First-principles data

| Crystal | Space group | System | Theory | Remark | Result |
|---|---|---|---|---|---|
| zinc-blende indium phosphide | F-43m, No. 216 | complex formed by a B dopant on an In site and an interstitial H atom, charge +1, atom: P with 1 H at 1.42 Å and 3 In at 2.56 Å, 1.4 Å from the defect | HSE06 ΔSCF on r2SCAN geometries | such values missed their lab check, which had only other elements; one k-point can split like atoms by about 0.3 eV | P 2p core-electron binding energy shift (ΔCEBE) relative to the pristine lattice 0.67 eV |
| the reaction CH3CH2OH* → CH3CH2O* + H* on Rh(111) precovered with 3.0 PF3 per nm² | - | 1.01 nm² cell | RPBE//rev-vdW-DF2 | the reactant is unbound in this method, so this means little | reaction barrier measured from the adsorbed reactant 0.93 eV |
| tetragonal zirconium trialuminide (Al3Zr) | I4/mmm, No. 139 | free-standing [110] NW (diameter 0.79 nm), D0_23, 16-atom axial repeat (Al12Zr4) | RPBE on rescaled r2SCAN geometries | run without spin, though it may be magnetic | N(E_F) 0.729 states/(eV atom) |
| EtSH adsorbed on bare diamond(100), with symmetric dimers (2×1) | - | molecular adsorption, coverage 0.99 nm⁻² | r2SCAN+rVV10 | a lower magnetic state wasn't used; at best metastable, as a reacted form is lower in r2SCAN+rVV10 | energy cost of deforming the surface to its adsorbed geometry 0.15 eV; deformation energy of the adsorbate 0.07 eV; ΔE_int of the deformed adsorbate and slab -0.79 eV; nonlocal dispersion component of E_ads -0.32 eV |
| gas-phase reaction GaCl2(OAc) → GaCl2 + OAc | - | - | CCSD(T)//PBE0-D3(BJ) | not checked against measurements; the program warned about an electronic state | bond dissociation enthalpy at 298 K 458.5 kJ mol⁻¹ |
| interstitial B at the coincident interface between θ-phase CuAl2(001) with Al termination and WC-prototype TaN(0001) with Ta termination | - | most stable interstitial configuration, interfacial area of 1.08 nm² per solute, 3:15 surface-cell matching, rotated 15°, strains of 0.1% and -3.7% applied to TaN | r2SCAN | not checked against measurements; an idealized interface, with no sites tried inside the TaN | ΔE_seg (bulk interstitial reference in CuAl2, negative = segregation favored) -0.61 eV |
| hydroxylated anatase-phase TiO2 (001), terminal OH site density 4.7 per nm² | - | reaction OH* + phenol → OPh* + H2O (surface group's replacement), periodic surface cell, 1.28 nm² | r2SCAN+rVV10 | - | Bader partial charge of the reacting titanium atom at the transition state 2.32 e; Bader partial charge of the reacting hydrogen atom at the transition state 0.64 e |
| h-BN | P63/mmc | Mg on B's site, at the measured lattice, charge 0, spin 1/2, about C1 symmetry, nucleus: B with 3 N at 1.41 to 1.47 Å, 3.97 Å from the atom with the most spin | HSE06 | in a test radical the isotropic part was over 25% off the all-electron value | ¹¹B Fermi contact term A_iso 3.31 MHz; A_dip(¹¹B) (A∥ = A_iso + 2A_dip) 2.57 MHz |
| rutile cell of 8 TiO2 formula units with 2 Ti replaced with Al and 1 O atom removed | - | (101) film with 50% of its lattice mismatch to MoO2 taken up as strain, most stable arrangement identified, space group P1, axes as in ideal rutile | LDA | not checked against measurements; the film keeps a shear from its dopants' order | a 4.529 Å; unit-cell edge length b 4.660 Å; lattice constant c 2.907 Å |
| amorphous Ga2O3 | - | O atom (bonded to 3 Ga at 1.89 to 1.92 Å) (the higher in coupling of 2 such), defect-free, quenched sample 8 | r2SCAN | such values missed their lab check; a learned potential made the glass | ¹⁷O quadrupole coupling constant (C_Q) 6.12 MHz; η_Q 0.10 |
| monoclinic hafnium oxide | - | complex formed by a Mg dopant on a Hf site and a W dopant on a Hf site, charge +1, spin 1/2, about C1 symmetry, nucleus: Mg with 7 O at 2.01 to 2.41 Å, part of the defect, 2.16 Å from the atom with the most spin | HSE06 | this charge is never the stable one; the isotropic part lacks core polarization | smallest-magnitude principal value of the ²⁵Mg hyperfine tensor 1.66 MHz; ²⁵Mg A-tensor eigenvalue ranked second by absolute value 2.40 MHz; magnesium-25 hyperfine interaction along the principal axis of strongest coupling 2.44 MHz |
| rock-salt zirconium nitride | Fm-3m, No. 225 | Cu dopant on a Zr site | r2SCAN | not checked against measurements | P_min, lowest principal value of the elastic dipole tensor P_ij (P > 0 for expansion) -2.8 eV; intermediate eigenvalue of the elastic dipole tensor (positive for lattice expansion) -2.8 eV; P_1 (elastic dipole principal values ordered P_1 ≥ P_2 ≥ P_3, positive for dilatation of the crystal) -1.3 eV |
| rutile tin dioxide | P42/mnm, No. 136 | complex formed by an In dopant on a Sn site and a Sb dopant on a Sn site, charge +1, spin 1/2, about Cs symmetry, nucleus: Sn with 6 O at 2.07 to 2.08 Å, 3.7 Å from the atom with the most spin | r2SCAN on HSE06 geometries | - | local spin population from Voronoi analysis -0.001 electrons |
| tin at the coincidence-lattice interface of rhodium (111) with the titanium-terminated (111) face of TiN | - | substituting on the most open Rh site, one solute atom per 1.00 nm², matched at 16:13 surface cells, rotated by 13.9°, TiN strained by -0.4% and -0.4% | r2SCAN | not checked against measurements; an idealized interface, with no sites tried inside the TiN | segregation energy relative to a substitutional site in bulk Rh (negative = favorable segregation) 0.64 eV |
| planar-constrained hexagonal h-Zn0.67Mg0.33O doped with In on 4.17% of cation sites and charge-balanced by 2.08% cation vacancies | - | fully relaxed, single Zn29Mg16In2O48 SQS | r2SCAN+rVV10 | the same calculation in HSE06 missed its lab check | calculated bandgap energy (counting any defect levels) 1.7 eV |
| O-deficient site (V_O) with 2 F added, close to the a-ZrO2/a-SiO2 interface | - | a-ZrO2 side of interface 1, d = 0.3 Å | r2SCAN | one site in one model; not checked against measurements | energy gained by binding 2 separate interstitial F atoms from 4.9 Å into a-SiO2 (positive if bound), E_F at the bottom of the a-ZrO2 conduction band 2.67 eV |
| a-InGaZnO (In:Ga:Zn = 5:1:6) | - | O atom (bonded to 2 In and 2 Zn; 2.74 Å from the defect) at an O vacancy with one H 2.5 Å away (charge -1; as H on metal; the missing O was bonded to 3 In; the metals nearest to the vacant site are In at 1.9 Å, In at 2.2 Å, In at 2.4 Å, In at 2.5 Å and Ga at 3.6 Å) | r2SCAN | such values missed their lab check; a learned potential made the glass; it may ionize in a larger cell; metals trap two of the electrons, and in HSE06 such forms are almost never as stable as charge +1; includes a lasting rearrangement of the glass | ¹⁷O quadrupole coupling constant (C_Q) 1.13 MHz; η_Q 0.54 |
| single Si atom adsorbed on monolayer 1T-PtS2 | - | - | PBEsol | the same calculation in r2SCAN+rVV10 missed its lab check on barriers | adatom migration barrier for hopping in the most favourable direction 0.282 eV |
| 4H polytype SiC(11-20), adsorbed F coverage 29.8 nm⁻² on the initially clean surface | - | 1.07 nm^2 surface supercell | r2SCAN+rVV10 | a rebuilt layer, which a real surface needn't reach | initial mean Bader charge on lifted surface Si with 3 bonds to added F 2.75 e; final mean Bader charge on lifted surface Si with 3 bonds to added F 3.30 e; mean d(Si–C) of intact back bonds before modification (lifted surface Si bearing 3 added F) 1.749 Å; average post-modification Si–C bond distance over the unbroken backbonds of lifted surface Si coordinated to 3 added F 1.864 Å |
| short-circuited Mo(110)/Pca2_1-ZrO2(001)/Mo(110) heterostructure | - | 8 cation planes thick, bcc Mo strained to fit the film, abrupt single-domain model, polarization counted from cubic fluorite, with 1/2 F added for each outermost cation at its top interface, polarized away from the top interface, planes counted from the interface that the polarization points away from | r2SCAN+rVV10 | not checked against measurements | local cation–anion polar displacement normal to the interface at cation plane 2 0.27 Å; local cation–anion polar displacement normal to the interface at cation plane 3 0.28 Å; local cation–anion polar displacement normal to the interface at cation plane 4 0.28 Å; local cation–anion polar displacement normal to the interface at cation plane 5 0.29 Å; local cation–anion polar displacement normal to the interface at cation plane 6 0.29 Å; local cation–anion polar displacement normal to the interface at cation plane 7 0.29 Å |
| HfO2/SiO2/Si(110) | - | O vacancy (charge +2; 3.5 Å into the amorphous HfO2 from the SiO2/HfO2 interface nearest the channel's upper face; nearest its centre are O at 1.3 Å, Hf at 2.0 Å and Hf at 2.0 Å) in a stack | PBEsol on HSE06 geometries | atoms' shifts narrowly missed their lab check; one small model of the interface; includes a wider rearrangement of the stack; atoms move off their sites; the defect has rebonded away from its first site | initial-state contribution to the defect-induced Hf 4f binding-energy shift of an atom 3.4 Å from the defect's center 0.76 eV; initial-state contribution to the defect-induced O 1s binding-energy shift of an atom 3.4 Å from the defect's center 0.19 eV; defect-induced initial-state O 1s binding-energy shift for one atom 3.5 Å from the defect center (lower-valued of 2 site types at that distance) 0.28 eV; initial-state O 1s core-electron binding energy shift (ΔCEBE) induced by the defect on one atom lying 3.5 Å from its centre, the higher in value of 2 classes at that radius 0.50 eV; initial-state contribution to the defect-induced O 1s binding-energy shift of an atom 3.6 Å from the defect's center 0.53 eV |
| cubic BN (F-43m) with Zn at 3.12% of the B positions and a dopant density of 2.7 × 10²¹ /cm³ | - | neutral dopants on a regular lattice, r2SCAN cell of the dopant-free crystal, SOC off | LAK on r2SCAN geometries | not checked against measurements; its carriers are neither clearly free nor bound; the valence band edge is ill-defined | calculated average energy above E_v of the dopant-induced gap band in the majority-spin channel 0.13 eV; calculated in-gap impurity band minimum above the VBM (majority spin) -0.01 eV; calculated energy above E_v of the top of the majority-spin impurity band in the band gap 0.34 eV; in-gap impurity band filling (majority spin) 99 %; dopant (Zn) contribution to the spin-majority defect band in the gap 16 %; degree of localisation of the majority-spin in-gap impurity band on the atoms neighbouring Zn 34 % |
| a-InGaZnO (In:Ga:Zn = 2:1:1) | - | Zn atom (bonded to 4 O at 1.89 to 2.01 Å), defect-free, melt-quenched sample 8 | HSE06 on r2SCAN geometries | such values missed their lab check; a learned potential made the glass | nuclear quadrupole coupling constant C_Q of ⁶⁷Zn -21.5 MHz |
| m-HfO2 (space group P21/c) with substitutional Y at 6.25% and Gd at 6.25% of cation sites plus charge-compensating vacancies at 3.12% of O sites | - | fully relaxed, single Hf28Y2Gd2O62 SQS | r2SCAN | not checked against measurements | ΔE relative to the polar Pca2_1 phase -34.5 meV per formula unit |